formula; space group; case; method; remark; result; measured
Cs8As2Se9; P-1; -; HSE06+D3; -; net spin moment 0.0 μB/atom; -
RbCuHfS3; Cmcm; -; r2SCAN; -; V/N 22 Å³ per atom; -
Ge7Si9; P1; -; r2SCAN; -; calculated bandgap energy 0.7 eV; -
Ca12Ga8Al3Si12AsN36; P1; -; HSE06; -; calculated bandgap energy 3.6 eV; -
(110)-oriented Ta4Pt5Ge5 surface; I-4; -; r2SCAN; -; ionization potential (IP) 4.8 eV; -
FeSi16C15; P3m1; -; r2SCAN; -; "volumetric mass density 3.32 g/cm3; cohesive energy Ec 6.15 eV atom⁻¹"; -
stannite Cu2MgSnS4; -; -; DD-RSH-CAM with spin-orbit coupling; -; calculated Eg^dir − Eg (DD-RSH-CAM) 0.00 eV; -
(01-11)-oriented Fe2Al surface; P-3m1; -; BEEF-vdW, on RPBE's structures; -; "energy of adsorption Ead of hydrogen at the BEEF-vdW level -0.32 eV; energy of adsorption Ead of chlorine at the BEEF-vdW level -1.32 eV; BEEF-vdW adsorption energy of H relative to that of Cl 0.99 eV"; -
Sr2CuNi2GaTe2O12; P-1; -; r2SCAN+U; -; "volumetric mass density 5.43 g/cm3; energy above the lowest-energy combination of other phases 50 meV per atom"; -
BaLa2Fe2O7; I4/mmm; -; a learned potential, on slabs that it relaxed and DFT didn't; -; "average surface energy of the equilibrium crystal shape from slabs relaxed with a machine-learned potential rather than DFT 1.32 J/m^2; area fraction of the dominant facet family in the Wulff shape (MLIP-relaxed slabs, no DFT relaxation) 25 %; Wulff shape flatness (MLIP-relaxed slabs, no DFT relaxation) 1.06; Wulff shape elongation (MLIP-relaxed slabs, no DFT relaxation) 1; Wulff shape sphericity (MLIP-relaxed slabs, no DFT relaxation) 0.94"; -
(0001)-oriented Zr12O4N9 surface; R-3m; -; r2SCAN; -; γ_surf 0.1 J/m^2; -
TiV2Tc2Co; Cmmm; -; r2SCAN; -; E_f -0.4 eV atom⁻¹; -
La2Pd2O5; P42/m; -; r2SCAN; -; E_f -2.4 eV atom⁻¹; -
Ti3Ru4Ge; Im-3m; -; r2SCAN; -; V/N 14 Å³ per atom; -
AgCr2O4; Fd-3m; -; r2SCAN; -; E_f -1.8 eV atom⁻¹; -
SrTiO3; R-3; -; r2SCAN+U+rVV10; -; K0 134 GPa; SrTiO3 (Pm-3m): bulk modulus 174.1 GPa (adiabatic)
NaCl-type SrO; -; -; r2SCAN; -; "hydrogenic donor binding energy 43.12 meV; effective donor Bohr radius aD 9.6 Å; effective static dielectric constant seen by a point charge 17.0"; -
Sr2PbO4; Pbam; element: O, temperature: 1200, vacancies: 2; PET-OMAD corrected by PBEsol, by classical dynamics; -; "log10 partial ionic conductivity of oxygen at 1200 K with 2% of O sites unoccupied (DFT-corrected force-field MD, value or upper bound) -1.47 S/cm; O diffusion activation energy Ea (2% of O sites vacant, MD with a DFT-corrected MLIP) 0.87 eV"; -
BaCu5Si3; Cmcm; (010) surface; r2SCAN; -; γ_surf 1.1 J/m^2; -
LuAg3O6; P3121; -; r2SCAN; -; V/N 13 Å³ per atom; -
(100)-oriented NaPrTe2 surface; Fd-3m; -; band alignment in G0W0 (on r2SCAN's bands); 4f levels left out; "ionization energy (G0W0) 5.84 eV; EA (G0W0, most stable surface) 3.58 eV"; -
orthorhombic SiP2; Pnma; -; HSE06; -; net spin moment 0.0 μB/atom; -
GdHf3Ti8O23F; P1; -; HSE06; -; calculated bandgap energy 4.9 eV; -
Rb2LiAlAs2; Pmmn; -; HSE06+D3; -; calculated bandgap energy 1.1 eV; -
(001)-oriented Ti9O2N8 surface; C2/m; -; r2SCAN; -; γ_surf 1.2 J/m^2; -
Er2RhSi3; C2221; neutral point defect Va_Er; r2SCAN+rVV10; 4f moments left out; M_tot(with vacancy) − M_tot(pristine) 0.00 Bohr magnetons; -
Na2LaO(PO4); Pna21; -; PBEsol; -; E_f -2.6 eV atom⁻¹; -
RuOsTe4; P212121; -; HSE06; -; calculated bandgap energy 1.2 eV; -
(110)-oriented La16YIr15O48 surface; P-1; -; r2SCAN; may be polar; γ_surf 1.5 J/m^2; -
(10-10)-oriented HfTi2AlC2 surface; P63/mmc; -; r2SCAN; -; γ_surf 2.1 J/m^2; -
Ba3SrGa2Sb2O12; P63mc; -; r2SCAN; -; V/N 13 Å³ per atom; -
TiO2; Pbcn; -; HSE06; -; calculated lowest direct bandgap 3.60 eV; TiO2 (anatase, I41/amd): smallest direct gap 3.5 eV